Calculated properties

| Crystal | Symmetry | Functional | Remark | Result | lab value |
|---|---|---|---|---|---|
| AlMoO(PO4)2 | P4/ncc | r2SCAN+U | - | maximum phonon frequency 1268 cm^-1; average phonon frequency 518 cm^-1; first-moment Debye temperature 994 K; width of the widest forbidden frequency range between phonon bands 236 cm^-1; ZPVE 96.4 meV/atom; specific heat capacity at constant volume cV (T = 298 K) 0.620 J/g·K | - |
| LiU3O8 | Amm2 | r2SCAN+U | - | maximum phonon frequency 796 cm^-1; maximum longitudinal phonon frequency at the Gamma point 784 cm^-1; average phonon frequency 303 cm^-1; first-moment Debye temperature 581 K; width of the widest forbidden frequency range between phonon bands 74 cm^-1; ZPVE 56.4 meV/atom | - |
| rocksalt LaSb | Fm-3m, #225 | r2SCAN+rVV10 | may be too low, without LO-TO splitting | maximum phonon frequency 163 cm^-1 | - |
| In3S4 | Fd-3m, #227 | r2SCAN meta-GGA | - | maximum phonon frequency 298 cm^-1; average phonon frequency 157 cm^-1; first-moment Debye temperature 302 K; width of the widest forbidden frequency range between phonon bands 0 cm^-1; ZPVE 29.3 meV/atom; specific heat capacity at constant volume cV (T = 298 K) 0.349 J/g·K | - |
| Ba3CaMo2O9 | C2, #5 | r2SCAN+U | - | maximum phonon frequency 809 cm^-1; average phonon frequency 296 cm^-1; first-moment Debye temperature 568 K; width of the widest forbidden frequency range between phonon bands 52 cm^-1; ZPVE 55.1 meV/atom; specific heat capacity at constant volume cV (T = 298 K) 0.389 J/g·K | - |
| FeGeF6 | P-1 | r2SCAN+U | - | maximum phonon frequency 688 cm^-1; maximum longitudinal phonon frequency at the Gamma point 687 cm^-1; average phonon frequency 312 cm^-1; first-moment Debye temperature 598 K; width of the widest forbidden frequency range between phonon bands 0 cm^-1; ZPVE 58.0 meV/atom | - |
| R-MnO2 | - | r2SCAN+U | - | maximum phonon frequency 814 cm^-1; average phonon frequency 449 cm^-1; first-moment Debye temperature 861 K; width of the widest forbidden frequency range between phonon bands 33 cm^-1; ZPVE 83.4 meV/atom; specific heat capacity at constant volume cV (T = 298 K) 0.584 J/g·K | - |
| VO2 | Pnma, #62 | r2SCAN+U | - | maximum phonon frequency 931 cm^-1; average phonon frequency 412 cm^-1; first-moment Debye temperature 791 K; width of the widest forbidden frequency range between phonon bands 89 cm^-1; ZPVE 76.7 meV/atom; specific heat capacity at constant volume cV (T = 298 K) 0.644 J/g·K | VO2 (semiconducting (low-temperature), P21/c): Debye temperature = 750 K (150 to 300 K, calorimetric, heat capacity) |
| TiCrAs | P-62m, #189 | r2SCAN meta-GGA | - | maximum phonon frequency 345 cm^-1; average phonon frequency 207 cm^-1; first-moment Debye temperature 398 K; width of the widest forbidden frequency range between phonon bands 8 cm^-1; ZPVE 38.6 meV/atom; specific heat capacity at constant volume cV (T = 298 K) 0.391 J/g·K | - |
| CaLu2O4 | Fd-3m | r2SCAN meta-GGA | - | maximum phonon frequency 590 cm^-1; average phonon frequency 304 cm^-1; first-moment Debye temperature 584 K; width of the widest forbidden frequency range between phonon bands 56 cm^-1; ZPVE 56.6 meV/atom; specific heat capacity at constant volume cV (T = 298 K) 0.314 J/g·K | - |
| K2Ni(CO3)2·4H2O | P2_1/c, #14 | r2SCAN+U+rVV10 | - | maximum phonon frequency 3458 cm^-1; maximum longitudinal phonon frequency at the Gamma point 3458 cm^-1; average phonon frequency 898 cm^-1; first-moment Debye temperature 1723 K; width of the widest forbidden frequency range between phonon bands 1132 cm^-1; ZPVE 167.1 meV/atom | - |
| ordered GaSb0.5P0.5 | P-4m2, #115 | r2SCAN+rVV10 | - | maximum phonon frequency 349 cm^-1; maximum longitudinal phonon frequency at the Gamma point 345 cm^-1; average phonon frequency 193 cm^-1; first-moment Debye temperature 370 K; width of the widest forbidden frequency range between phonon bands 55 cm^-1; ZPVE 35.9 meV/atom | - |
| BaMg2Ga2N4 | Cm, #8 | r2SCAN meta-GGA | - | maximum phonon frequency 704 cm^-1; maximum longitudinal phonon frequency at the Gamma point 696 cm^-1; average phonon frequency 350 cm^-1; first-moment Debye temperature 671 K; width of the widest forbidden frequency range between phonon bands 0 cm^-1; ZPVE 65.0 meV/atom | - |
| AgCr2S4 | Fd-3m, #227 | r2SCAN meta-GGA | - | maximum phonon frequency 369 cm^-1; average phonon frequency 218 cm^-1; first-moment Debye temperature 419 K; width of the widest forbidden frequency range between phonon bands 27 cm^-1; ZPVE 40.6 meV/atom; specific heat capacity at constant volume cV (T = 298 K) 0.462 J/g·K | - |
| Li2O | Pnma, #62 | r2SCAN meta-GGA | - | maximum phonon frequency 747 cm^-1; maximum longitudinal phonon frequency at the Gamma point 747 cm^-1; average phonon frequency 422 cm^-1; first-moment Debye temperature 809 K; width of the widest forbidden frequency range between phonon bands 0 cm^-1; ZPVE 78.4 meV/atom | - |
| KNaTiO3 | C2/c, #15 | r2SCAN meta-GGA | - | maximum phonon frequency 866 cm^-1; maximum longitudinal phonon frequency at the Gamma point 866 cm^-1; average phonon frequency 321 cm^-1; first-moment Debye temperature 617 K; width of the widest forbidden frequency range between phonon bands 50 cm^-1; ZPVE 59.8 meV/atom | - |